First-principles data

## hydroxylated α-Al2O3(0001) slab bearing 15.3 bridging OH per square nanometer of surface, band of the antisymmetric Al-C stretch of CH3 bonded to Al (mixed with the rock of CH3 bonded to Al; the higher in wavenumber of 2 such; 2 modes per cell) at the reacting site after the step O-SiMe3* + Al2Me6 → O-Al2Me5* + SiMe4 (earlier: SiMe3(NMe2) binds at O-H and loses NMe2 as HNMe2), cell covering 1.4 square nanometres
rev-vdW-DF2 results
remark: such values missed their lab check in r2SCAN+rVV10; the product may have lower forms
intensity-weighted mean harmonic frequency: 630 1/cm

## hydroxylated wurtzite ZnO(0001), with 5.6 bridging OH per nm², band of the Hf-O stretch of O bonded to Hf and Zn (one mode per cell) at the reacting site after the step O-H* + HfCl4 → O-HfCl3* + HCl, 1.1 nm² cell
r²SCAN+rVV10 results
remark: such values missed their lab check in r2SCAN+rVV10; the slab has an unscreened polarization field; the product may have lower forms
harmonic vibrational frequency: 809 1/cm
harmonic wavenumber ν̃ of the deuterated analogue (D instead of H): 805 1/cm

## bare Ru(0001), band of the symmetric Ru-Si stretch of Si bonded to three Ru (one mode per cell) at the reacting site after the step SiH2Cl* → SiH2* + Cl* (earlier: SiH2Cl2 dissociates at its bond to Cl), 1.0 nm² cell
GGA-PBEsol results
remark: such values missed their lab check in r2SCAN+rVV10; two H had left the Si atom beforehand, which the equation doesn't show; the product may have lower forms
harmonic vibrational frequency: 378 1/cm

## 2×1-reconstructed (100) face of silicon with each row consisting of identically oriented OH–Si–Si–H dimers, band of the Si-O stretch of OH bonded to Si (one mode per cell) at the reacting site after the step O-H* + MoO2Cl2 → O-MoO2Cl* + HCl, cell covering 1.2 square nanometres
r²SCAN+rVV10 results
remark: the product may have lower forms
harmonic vibrational frequency: 795 1/cm
harmonic wavenumber ν̃ of the deuterated analogue (D instead of H): 796 1/cm

## low-cristobalite SiO2(101) (single-silanol coverage: 4.9 nm⁻²), band of the Si-O stretch of OH bonded to Si (mixed with the bend of OH bonded to Si; the lower in wavenumber of 2 such; one mode per cell) at the reacting site after the step O-H* + Ru(EtCp)(dmpd) → O-Ru(dmpd)* + EtCpH (dmpd = 2,4-dimethylpentadienyl), cell covering 1.6 square nanometres
r²SCAN+rVV10 results
remark: such values missed their lab check in r2SCAN+rVV10; the product may have lower forms
harmonic vibrational frequency: 913 1/cm

## amorphous InGaZnO4 with 6.9 OH per nm², band of the C-C stretch of CH3 bonded to C (mixed with the O-C stretch of CH bonded to two C and O; the lower in wavenumber of 2 such; one mode per cell) at the reacting site before the step O-AlMe(OiPr)* + H2O → O-Al(OH)(OiPr)* + CH4 (earlier: AlMe2(OiPr) monomer binds at O-H and loses Me as CH4), 1.2 nm² cell
r²SCAN+rVV10 results
remark: such values missed their lab check in r2SCAN+rVV10; one small patch, and a learned potential made the glass
harmonic vibrational frequency: 840 1/cm
harmonic wavenumber ν̃ of the deuterated analogue (D instead of H): 729 1/cm

## rutile SnO2 (space group P42/mnm), Zn on Sn's site next to interstitial H, charge -1, C1 symmetry, local vibrational mode: the 2nd highest of 2, a bend or wag of H across its bond to O
PBEsol at r²SCAN's lattice results
harmonic frequency: 1087 1/cm

## uncovered (111) face of aluminum, band of the symmetric N-C stretch of CH3 bonded to N (one mode per cell) at the reacting site after the step SiMe3* → SiMe2* + Me* (earlier: SiMe3(NMe2) dissociates at its bond to NMe2), cell covering 1.1 square nanometres
rev-vdW-DF2 results
remark: such values missed their lab check in r2SCAN+rVV10; the product may have lower forms
harmonic vibrational frequency: 877 1/cm